Calculated properties

- monoclinic SiSSe [P21/c, monoclinic]: HSE06+D3 E_onset (α = 10 μm⁻¹) 4.379 eV, reflectance R at λ = 589 nm 14.79 %, refractive index n (λ = 589 nm) 2.250, extinction coefficient at 589 nm 0.000, refractive index n (λ = 193 nm) 2.898, extinction coefficient at 193 nm 1.081
- rhombohedral RuPt2AgCu4 [R-3m, rhombohedral], +1.5% biaxial strain in the (11-20) plane: DFT-PBEsol density of states N(E) averaged over approximately E_F ± 0.2 eV 0.739 states/eV per atom, spin polarization around the Fermi energy -24.37 %, largest local spin magnetic moment μ_spin 1.339 μ_B, strain energy 5.402 meV per atom, average in-plane stress (tensile positive) 4.582 GPa
- trigonal BaSrS2O8 [P-3m1, trigonal]: DD-r2SCANH theoretical electronic band gap 9.23 eV
- tetragonal BaLaS2H [P4/nmm, tetragonal], on the lattice of BaLaS2F: DFT-HSE06 theoretical minimum direct energy gap 1.000 eV
- monoclinic Si3CO8 [C2, monoclinic]: vdW-DF2 m_e* 0.58 mₑ
- trigonal Fe2Mn [P-3m1, trigonal]: DFT (LDA) c12 168.4 GPa, c13 143.2 GPa, c33 491.8 GPa, c44 79.74 GPa, largest local spin magnetic moment μ_spin 1.861 μ_B, magneto-crystalline anisotropy energy per atom (positive values indicate an easy axis) 0.012 meV per atom
- AgF2H [R-3m], +2% biaxial strain in the (0001) plane, other dimensions held: DFT-PBEsol (remark: doubtful) hole conductivity effective mass (directional harmonic mean) 4.993 mₑ
- orthorhombic PdSn3 [Pmmn, orthorhombic]: DFT-PBEsol (remark: doubtful: the k-mesh, or the interpolation on it, may be too coarse) density of states N(E) averaged over approximately E_F ± 0.2 eV 0.455 states/eV per atom
- cubic HfFeCoIn [F-43m, cubic], on the lattice of TiFeCoIn: DFT-r2SCAN (remark: doubtful) total magnetic moment per atom 0.00 μ_B/atom
- rhombohedral ScIn2Al2N5 [R3m, rhombohedral], R3m order with 30% unlike pairs: DFT-HSE06 (remark: doubtful: it includes the strain energy of another functional's geometry) energy measured from that of the R3m ordering with an unlike-pair fraction of 20% -4.234 meV per atom
- tetragonal zinc silicate [I4/mmm, tetragonal]: TM hole conductivity effective mass (directional harmonic mean) 1.394 mₑ
- triclinic SrVSbO6 [P1, triclinic]: r2SCAN0 E_onset (α = 10 μm⁻¹) 4.790 eV, reflectance R at λ = 589 nm 10.76 %, refractive index n (λ = 589 nm) 1.976, extinction coefficient at 589 nm 0.000, refractive index n (λ = 193 nm) 2.056, extinction coefficient at 193 nm 0.549
- cubic Fe8Co4GaGe3 [P-43m, cubic]: SevenNet-l3i5 (machine-learned potential) lowest optical phonon frequency at Γ (imaginary shown as negative) 53.85 cm^-1
- rock-salt ZnO [Fm-3m], +1.5% uniaxial strain along [001], other dimensions held: DFT-r2SCAN strain energy 1.677 meV per atom, uniaxial stress (tension positive) 3.590 GPa
- tetragonal LiZnBN2 [I-4m2, tetragonal]: AFQMC cohesive energy (E_coh) 4.443 eV atom⁻¹
- trigonal NiPt3O8 [P-3m1, trigonal], +1.5% biaxial strain in the (0001) plane: DFT-HSE06 theoretical electronic band gap 1.94 eV
- rhombohedral CaLa2RhO6 [R-3, rhombohedral], -2.25% biaxial strain in the (0001) plane: DFT-r2SCAN spin polarization around the Fermi energy -99.54 %, largest local spin magnetic moment μ_spin 0.569 μ_B, average in-plane stress (tensile positive) -5.837 GPa
- orthorhombic Ti6Co5Ir [Immm, orthorhombic], -1% uniaxial strain along [010]: PBEsol+DMFT largest long-lived d-shell local moment in the paramagnetic state 0.514 μ_B, largest unscreened (instantaneous) d-shell local moment 1.617 μ_B, quasiparticle mass enhancement factor m*/m_b 1.654
- tetragonal Mn2FeCoC4 [I-4, tetragonal], -3.6% uniaxial strain along [001]: optB86b-vdW total magnetic moment per atom 0.13 μ_B/atom
- monoclinic HfZrPtS3Se3 [Cm, monoclinic]: PBE0 E_onset (α = 10 μm⁻¹) 2.439 eV, reflectance R at λ = 589 nm 32.79 %, refractive index n (λ = 589 nm) 3.679, refractive index n (λ = 193 nm) 2.399, extinction coefficient at 193 nm 1.595
- PbZn3S2Se2 [Cmm2]: PBEsol+D3(BJ) (remark: doubtful: it relaxed to a cell whose proportions differ from the given one's by over 8%) K_0 56 GPa
- trigonal In2Al2STe3 [P3m1, trigonal], +2% biaxial strain in the (0001) plane, other dimensions held: DFT (LDA) m_e* 0.17 mₑ
- monoclinic Fe5Ni4Si3 [C2/m, monoclinic]: N12 total magnetic moment per atom 0.74 μ_B/atom
- trigonal Y2Hf3N4 [P-3m1, trigonal], on the lattice of Sc2Hf3N4: HSEsol (remark: doubtful) density of states N(E) averaged over approximately E_F ± 0.2 eV 0.229 states/eV per atom